First-principles data

We ran r2SCAN + T-matrix and Boltzmann transport on Ga at the C position (Ga_C) in 4H-silicon carbide (polytype 4H, C h-site, defect charge +1, spin 2S = 2, no carrier-phonon scattering, N_def = 1×10²⁰ cm⁻³, orientational average) (remark: this method missed its lab check on dopants that give free carriers; the defect's scattering is probably a little low; leaves out scattering by the defect's spin or reorientation) and found that its reduction in lattice thermal conductivity at 300 K is 68 % and its 300 K thermal resistivity rise due to defects is 5.0 m K/kW.
We ran PBEsol (partly with r2SCAN force constants) + T-matrix and Boltzmann transport on W at the Al position (W_Al) in 2H-aluminum nitride (q = +1, S = 2/2, n_def = 1×10²⁰ cm⁻³, without phonon–carrier scattering, orientational average) (remark: the same calculation in r2SCAN missed its lab check on dopants that give free carriers; the defect's scattering is probably a little low; leaves out scattering by the defect's spin or reorientation) and found that its reduction in lattice thermal conductivity at 300 K is 69 % and its 300 K thermal resistivity rise due to defects is 7.1 m K/kW.
When O on C's site in C (Fd-3m) (charge +1, 1 unpaired electron, no free-carrier scattering, 1e20 defects/cm³) is calculated with HSE06 (partly with r2SCAN force constants) + T-matrix and Boltzmann transport (remark: the same calculation in r2SCAN missed its lab check on dopants that give free carriers; leaves out scattering by the defect's spin or reorientation; from a small supercell, whose images affect the defect strongly), the reduction in lattice thermal conductivity at 300 K is 62 % and the 300 K thermal resistivity rise due to defects is 0.62 m K/kW.
When P at the O position (P_O) in corundum (alumina) (charge state +5, off-site P (interstitial–vacancy-like), free-carrier scattering neglected, defect concentration 1×10²⁰ cm⁻³, directionally averaged) is calculated with HSE06 (partly with r2SCAN force constants) + T-matrix and Boltzmann transport (remark: the same calculation in r2SCAN missed its lab check on dopants that give free carriers; the defect's scattering is probably a little low), the reduction in lattice thermal conductivity at 300 K is 39 % and the 300 K thermal resistivity rise due to defects is 17 m K/kW.